According to DFT (r2SCAN), KBiHf₂O₆ (potassium bismuth hafnium oxide) [P4mm, tetragonal] has a lowest q = 0 optical phonon frequency ν_opt (minus sign if imaginary) of -48.57 1/cm.
At the DFT-PBEsol level, ordered Ge₀.₆₂₅Si₀.₃₇₅ [R3m, rhombohedral] shows a lowest q = 0 optical phonon frequency ν_opt (minus sign if imaginary) of 56.90 1/cm.
According to MACE-MPA-0 (machine-learned potential), the Ag-Pt-Au compound Ag₁₀PtAu [Fmmm, orthorhombic] (biaxially strained by -1.5% in the (100) plane) has a lowest q = 0 optical phonon frequency ν_opt (minus sign if imaginary) of 45.49 1/cm.
According to hybrid DFT (HSE06), chalcopyrite cadmium silicon arsenide (biaxially strained by +2% in the (100) plane) has a lowest q = 0 optical phonon frequency ν_opt (minus sign if imaginary) of 53.58 1/cm.